Simulation summary

cubic SrTaO₃ (#221), on the lattice of BaTaO3 | PBEsol (remark: without LO-TO splitting) | highest zone-center phonon: 576 cm⁻¹